Ge₂MgTe₅Ti [P3m1, trigonal]; LDA; density of states within about 0.2 eV of the Fermi energy: 0.435 states/eV per atom; largest atomic spin magnetic moment: 0.006 μ_B